When a fluorine dopant on a nitrogen site (FN) in WC-type tungsten mononitride (12.5% F substitution) is calculated with r²SCAN+SOC, the density of states N(E) averaged over approximately E_F ± 0.4 eV is 0.407 states/eV per atom.

When a carbon dopant on an oxygen site (CO) (5-fold site) in tetragonal Ti₄O₅ (I4/m) (5% C substitution) is calculated with HSE06, the density of states N(E) averaged over approximately E_F ± 0.4 eV is 0.242 states/eV per atom.

When an iodine dopant on a tellurium site (ITe) in monoclinic TiSTe (P2/m) (sublattice concentration 1/8) is calculated with HSE06+D3(BJ), the density of states N(E) averaged over approximately E_F ± 0.4 eV is 0.285 states/eV per atom.

We ran PBEsol on Zr6RhSb2 (P31m) and found that its density of states N(E) averaged over approximately E_F ± 0.4 eV is 0.810 states/eV per atom.

When a tungsten dopant on a titanium site (WTi) in cubic titanium trialuminide (6.25% W substitution) is calculated with rMS-RPBEl, the density of states N(E) averaged over approximately E_F ± 0.4 eV is 0.533 states/eV per atom.

We ran r2SCAN on hexagonal AgCo (P6̄m2) and found that its density of states N(E) averaged over approximately E_F ± 0.4 eV is 0.638 states/eV per atom, its spin polarisation near the Fermi level is -60.76 % and its largest single-site spin moment (m_max) is 2.103 Bohr magnetons.

We ran HSE06 on a neutral silicon vacancy defect (VSi) (site 3 of 3) in tetragonal GaIr₃Y₂Si₄ (P4̄m2) (30 atoms per supercell) (remark: doubtful: the average over energy may be far from the value at the Fermi level itself, and can even change the other way) and found that its density of states N(E) averaged over approximately E_F ± 0.4 eV is 0.395 states/eV per atom.

When a neutral In-on-Pt antisite in SrMg2PtIn (I4mm) (25-atom cell) is calculated with r2SCAN, the density of states N(E) averaged over approximately E_F ± 0.4 eV is 0.502 states/eV per atom.